Simulation summary

We ran r2SCAN+D3(BJ) on SiF₄ (C2/c) (under biaxial strain of +2% in the (001) plane) and found that its energy relative to the unstrained cell is 0.683 meV/atom and its mean in-plane stress, positive in tension is 0.385 GPa.

When SnIBr₂ (C2/m) (under biaxial strain of -1% in the (001) plane) is calculated with r2SCAN+D3(BJ), the energy relative to the unstrained cell is 0.600 meV/atom and the mean in-plane stress, positive in tension is -0.195 GPa.

When YRuIr (Imma) (under biaxial strain of -2.4% in the (001) plane) is calculated with r2SCAN, the energy relative to the unstrained cell is 14.19 meV/atom and the mean in-plane stress, positive in tension is -5.384 GPa.

We ran r2SCAN on La₂Y₃LuO₉ (P3m1) (under biaxial strain of +1.6% in the (101̄0) plane) and found that its energy relative to the unstrained cell is 2.119 meV/atom and its mean in-plane stress, positive in tension is 1.594 GPa.

When TiRuPt₂Si₅ (P3m1) (uniaxial strain ∥ [0001]: -1.5%) is calculated with MACE-MPA-0 (machine-learned potential), the energy relative to the unstrained cell is 1.606 meV/atom and the uniaxial stress, positive in tension is -2.071 GPa.

We ran SevenNet-l3i5 (machine-learned potential) on Hf₄ZrSnN₈ (Amm2) (uniaxial strain ∥ [010]: +2.4%) and found that its energy relative to the unstrained cell is 9.119 meV/atom and its uniaxial stress, positive in tension is 9.854 GPa.

We ran N12 on Li₄UO₅ (I4/m) (under biaxial strain of +1.5% in the (001) plane) and found that its energy relative to the unstrained cell is 1.494 meV/atom and its mean in-plane stress, positive in tension is 2.114 GPa.

When La₂Pt₈P (Amm2) (+2.4% strain along [100], no Poisson relaxation) is calculated with PET-OMAD-S (machine-learned potential), the energy relative to the unstrained cell is 8.184 meV/atom and the uniaxial stress, positive in tension is 5.811 GPa.

When IrBiSe (P2₁3) (uniaxial strain ∥ [111]: -0.8%) is calculated with SevenNet-l3i5 (machine-learned potential), the energy relative to the unstrained cell is 0.433 meV/atom and the uniaxial stress, positive in tension is -0.792 GPa.

When ordered Hf₀.₂Zr₀.₈N (I4/mmm) (+2.25% biaxial strain in (110), no Poisson relaxation) is calculated with PET-OMat-S (machine-learned potential), the energy relative to the unstrained cell is 21.17 meV/atom and the mean in-plane stress, positive in tension is 11.80 GPa.

When L12 Pt₃Al (under biaxial strain of +2% in the (111) plane) is calculated with r2SCAN (remark: doubtful), the energy relative to the unstrained cell is 14.78 meV/atom.

We ran SevenNet-0 (machine-learned potential) on Cd₅Zn₂Se₂Te₅ (R3m) (+2.4% strain along [0001], no Poisson relaxation) and found that its energy relative to the unstrained cell is 3.539 meV/atom and its uniaxial stress, positive in tension is 1.436 GPa.

When stannite Cu2ZnSiS4 (I-42m) (+0.8% biaxial strain in the (110) plane) is calculated with PET-OMat-S (machine-learned potential), the energy relative to the unstrained cell is 1.100 meV/atom and the mean in-plane stress, positive in tension is 1.175 GPa.

When Ta4AlW5 (P4/mmm) (+2.4% biaxial strain in the (100) plane, other dimensions held) is calculated with EAM (force field), the energy relative to the unstrained cell is 20.14 meV/atom and the mean in-plane stress, positive in tension is 5.705 GPa.

We ran vdW-DF-C09 on cubic perovskite CsPbCl₃ (+1% biaxial strain in (001), no Poisson relaxation) and found that its energy relative to the unstrained cell is 1.602 meV/atom and its mean in-plane stress, positive in tension is 0.702 GPa.

We ran MACE-MPA-0 (machine-learned potential) on GaAl₅As₄Sb₂ (P3m1) (shear strain of +1.8% between the [0001] and [11̄00] directions) and found that its energy relative to the unstrained cell is 0.651 meV/atom and its shear stress is 0.455 GPa.

We ran PBEsol on hexagonal La₂O₃ (shear strain of +3.6% between the [112̄0] and [11̄00] directions) and found that its energy relative to the unstrained cell is 2.777 meV/atom and its shear stress is 1.550 GPa.

When MgPb3S2SeTe (I4mm) (+1.6% uniaxial strain along [110], other dimensions held) is calculated with CHGNet 0.3.0 (machine-learned potential), the energy relative to the unstrained cell is 0.828 meV/atom and the uniaxial stress, positive in tension is 0.570 GPa.

When BaSrZr₂O₆ (Imm2) (+2% strain along [100], no Poisson relaxation) is calculated with PET-MAD-S 1.6 (machine-learned potential), the energy relative to the unstrained cell is 4.686 meV/atom and the uniaxial stress, positive in tension is 5.133 GPa.

We ran PBEsol+D3(BJ) on rock-salt ZnO (Fm3̄m) (uniaxial strain ∥ [111]: -1.5%) and found that its energy relative to the unstrained cell is 1.531 meV/atom and its uniaxial stress, positive in tension is -3.296 GPa.

When monoclinic AlNbO₄ (uniaxial strain ∥ [010]: +1.6%) is calculated with PET-OMat-S (machine-learned potential), the energy relative to the unstrained cell is 2.254 meV/atom and the uniaxial stress, positive in tension is 3.776 GPa.

We ran optPBE-vdW on TaAs (I41md) (+2% uniaxial strain along [100]) and found that its energy relative to the unstrained cell is 3.352 meV/atom and its uniaxial stress, positive in tension is 3.300 GPa.

When Tl2SnCl6 (Fm-3m) (-1.5% biaxial strain in the (001) plane) is calculated with PBEsol, the energy relative to the unstrained cell is 1.275 meV/atom and the mean in-plane stress, positive in tension is -0.464 GPa.

When K2NiF4-type Sr₂TiO₄ (shear strain of +1.5% between the [110] and [001] directions) is calculated with PBEsol, the energy relative to the unstrained cell is 0.662 meV/atom and the shear stress is 1.057 GPa.

We ran MACE-MPA-0 (machine-learned potential) on Fe₅Pt₂PdNi₂ (P4/mmm) (under biaxial strain of -1.2% in the (100) plane) and found that its energy relative to the unstrained cell is 4.438 meV/atom and its mean in-plane stress, positive in tension is -4.513 GPa.

When ordered RuSi₀.₇₅Ge₀.₂₅ (R3) (uniaxial strain ∥ [11̄00]: +1.2%) is calculated with PBEsol, the energy relative to the unstrained cell is 1.568 meV/atom and the uniaxial stress, positive in tension is 3.220 GPa.

We ran PET-OMat-S+D3(BJ) (machine-learned potential) on gamma-SeO₂ (under biaxial strain of -1% in the (001) plane) and found that its energy relative to the unstrained cell is 0.675 meV/atom and its mean in-plane stress, positive in tension is -0.764 GPa.

When 33R-SiC (under biaxial strain of +1.2% in the (101̄0) plane) is calculated with Vashishta (force field), the energy relative to the unstrained cell is 4.121 meV/atom and the mean in-plane stress, positive in tension is 5.157 GPa.

When Fr2ZnCdAs2 (P-6m2) (+1.5% biaxial strain in the (0001) plane) is calculated with r2SCAN, the energy relative to the unstrained cell is 4.442 meV/atom and the mean in-plane stress, positive in tension is 1.335 GPa.

We ran PBEsol on Ruddlesden–Popper Sr₃Ru₂O₇ (I4/mmm) (under biaxial strain of -2.4% in the (001) plane) (remark: doubtful) and found that its energy relative to the unstrained cell is 3.319 meV/atom and its mean in-plane stress, positive in tension is -4.274 GPa.

When Sr₂Sc₂O₅ (P4/mmm) (-2.25% biaxial strain in (100), no Poisson relaxation) is calculated with rigid-ion Morse (force field), the energy relative to the unstrained cell is 12.40 meV/atom and the mean in-plane stress, positive in tension is -6.363 GPa.

We ran PBEsol on monoclinic HfO₂ (P2₁/c) (shear strain of +1.5% between the [010] and [001] directions) and found that its energy relative to the unstrained cell is 0.827 meV/atom and its shear stress is 1.560 GPa.